Task: estimate the DD-PBE0 on HSE06 geometries result for tungsten substituting for hafnium paired with zirconium substituting for hafnium in baddeleyite-type HfO2 (charge 0, spin 1, about C1 symmetry, nucleus: Hf with 7 O at 2.04 to 2.25 Å, 3.42 Å from the atom with the most spin).
Answer: net spin on the atom (in its Voronoi cell) 0.006 electrons

Q: What does DD-PBE0 on HSE06 geometries give for molybdenum substituting for silicon in 3C-SiC (space group F-43m, #216) (3C polytype, charge +1, spin 1/2, about D2d symmetry, nucleus: Si with 4 C at 1.87 to 1.90 Å, 3.13 Å from the atom with the most spin, mean of 8 alike)?
A: The net spin on the atom (in its Voronoi cell) is 0.015 electrons.

Q: What does DFT-HSE06 give for nitrogen substituting for oxygen paired with titanium substituting for zirconium in monoclinic ZrO2 (charge +2, spin 1/2, on the O site with 3 Zr at a mean 2.09 Å, about C1 symmetry, nucleus: Zr with 7 O at 2.02 to 2.29 Å, 3.07 Å from the atom with the most spin)?
A: The net spin on the atom (in its Voronoi cell) is 0.012 electrons, the net s spin on the atom (in its PAW sphere) is 0.004 electrons, the net p spin on the atom (in its PAW sphere) is 0.002 electrons and the net d spin on the atom (in its PAW sphere) is 0.007 electrons.

Task: estimate the r2SCAN on HSE06 geometries result for N on B's site next to interstitial H in h-BN (space group P63/mmc) (at the measured lattice, charge -2, spin 1/2, about C1 symmetry, nucleus: N with 3 B at 1.43 to 1.47 Å, 3.06 Å from the atom with the most spin).
Answer: net spin on the atom (in its Voronoi cell) 0.012 electrons

Q: What does DFT-HSE06 give for magnesium substituting for hafnium paired with silicon substituting for hafnium in HfZrO4 (space group Pc, #7) (polar orthorhombic phase, Hf and Zr in alternate (001) planes, charge -1, spin 1/2, about C1 symmetry, nucleus: Zr with 7 O at 2.10 to 2.22 Å, 2.15 Å from the atom with the most spin) (remark: this charge is never the stable one)?
A: The net spin on the atom (in its Voronoi cell) is -0.008 electrons, the net s spin on the atom (in its PAW sphere) is -0.002 electrons and the net d spin on the atom (in its PAW sphere) is -0.007 electrons.

Q: What does r2SCAN on HSE06 geometries give for phosphorus substituting for germanium paired with antimony substituting for silicon in zinc-blende SiGe (an ordered alloy, charge +1, spin 1/2, about C3v symmetry, nucleus: Si with 4 Ge at 2.39 to 2.40 Å, 9.64 Å from the atom with the most spin, mean of 3 alike)?
A: The net spin on the atom (in its Voronoi cell) is 0.006 electrons.

Task: estimate the DD-PBE0 on HSE06 geometries result for Hg on Sn's site in rutile SnO2 (space group P42/mnm) (charge 0, spin 1, about D2h symmetry, nucleus: Sn with 6 O at 2.05 to 2.07 Å, 3.75 Å from the atom with the most spin, mean of 4 alike).
Answer: net spin on the atom (in its Voronoi cell) 0.000 electrons

Q: What does r2SCAN on HSE06 geometries give for zinc on a lattice site paired with an interstitial cobalt atom in diamond cubic Si (charge 0, spin 1/2, about Cs symmetry, nucleus: Si with 3 Si at 2.33 to 2.37 Å, 1 Zn at 2.44 Å and 1 Co at 2.64 Å, 2.64 Å from the atom with the most spin, mean of 2 alike) (remark: the ground state is unsure; may be spin-contaminated)?
A: The net spin on the atom (in its Voronoi cell) is -0.006 electrons.

Q: What does DD-PBE0 on HSE06 geometries give for silver substituting for gallium in zinc-blende GaAs (space group F-43m, #216) (charge -1, spin 1/2, about C1 symmetry, nucleus: Ga with 4 As at 2.42 to 2.46 Å, 2.42 Å from the atom with the most spin) (remark: sensitive to the k-mesh)?
A: The net spin on the atom (in its Voronoi cell) is 0.004 electrons.

Task: estimate the r2SCAN on HSE06 geometries result for copper substituting for yttrium in cubic Y2O3 (space group Ia-3, #206) (charge +1, spin 1/2, on the Y site with 6 O at a mean 2.28 Å, about C1 symmetry, nucleus: Cu with 4 O at 1.86 to 1.91 Å, part of the defect, 3.23 Å from the atom with the most spin).
Answer: net spin on the atom (in its Voronoi cell) 0.004 electrons

Q: What does DD-PBE0 on HSE06 geometries give for platinum substituting for gallium in zinc-blende GaP (space group F-43m, #216) (charge -2, spin 1/2, about Cs symmetry, nucleus: P with 4 Ga at 2.36 to 2.38 Å, 6.03 Å from the atom with the most spin)?
A: The net spin on the atom (in its Voronoi cell) is 0.015 electrons.

Q: What does DD-PBE0 on HSE06 geometries give for germanium substituting for gallium paired with manganese substituting for gallium in wurtzite GaN (space group P6_3mc, #186) (charge +1, spin 2, about C1 symmetry, nucleus: Mn with 4 N at 1.92 to 2.08 Å, part of the defect and with the most spin)?
A: The net spin on the atom (in its Voronoi cell) is 3.773 electrons.